DFT results

SiO2 on Si(110), Si atom (bonded to 2 O at 1.60 to 1.61 Å, 1 Cl at 2.03 Å and 1 Si at 2.32 Å; bonded to the added Cl; 1.3 Å into the amorphous SiO2 from the interface) at a Si dangling bond (backed by two O and one Si) with added Cl (charge 0; 1.8 Å into the amorphous SiO2 from the interface) in a stack / HSE06 hybrid DFT (remark: one small model of the interface) / q_IAO(Si) in the ground state: 1.30 e
HfO₂/SiO₂ gate stack on Si(001), Si atom (bonded to 1 O at 1.62 Å and 3 Si at 2.33 to 2.35 Å; bonded to the added O; 2.8 Å into the Si from the Si/SiO2 interface at the channel's upper face) at interstitial O (charge 0; 3.5 Å into the Si from the Si/SiO2 interface at the channel's upper face) in a stack / HSE06 hybrid DFT (remark: one small model of the interface) / q_IAO(Si) in the ground state: 0.57 e
SiO₂ on a 4H-SiC(11-20) substrate, Si atom (bonded to 1 N at 1.76 Å, 1 O at 1.79 Å and 2 C at 1.80 to 1.82 Å; bonded to the added N; 0.9 Å into the 4H-SiC from the interface) at N on C's site with added H (charge +2; 0.5 Å into the 4H-SiC from the interface) in a stack / HSE06 hybrid DFT (remark: one small model of the interface) / q_IAO(Si) in the ground state: 1.32 e
SiO₂ layer on the (1-100) surface of GaN, Si atom (bonded to 3 O at 1.58 to 1.71 Å and 1 N at 1.82 Å; 2.7 Å from the defect's centre; 0.9 Å into the amorphous SiO2 from the interface) at an O vacancy (charge +2; 1.4 Å into the amorphous SiO2 from the interface) in a stack / HSE06 hybrid DFT (remark: one small model of the interface) / q_IAO(Si) in the ground state: 1.72 e
bilayer of a-ZrO₂ on top of a-SiO₂, Si atom (bonded to 1 H at 1.44 Å and 3 O at 1.60 to 1.64 Å; bonded to the added H; 3.0 Å into the amorphous SiO2 from the interface) at interstitial H (charge -1; 2.5 Å into the amorphous SiO2 from the interface) in a stack / HSE06 hybrid DFT (remark: one small model of the interface) / q_IAO(Si) in the ground state: 1.55 e
1L MoS₂ covered by amorphous SiO₂, Si atom (bonded to 4 O at 1.58 to 1.80 Å; 2.7 Å from the defect's centre; 3.8 Å into the amorphous SiO2 from the interface) at an O vacancy (charge +2; 1.8 Å into the amorphous SiO2 from the interface) in a stack / HSE06 on HSE06+D3(BJ) geometries (remark: one small model of the interface; includes a wider rearrangement of the stack) / q_IAO(Si) in the ground state: 1.83 e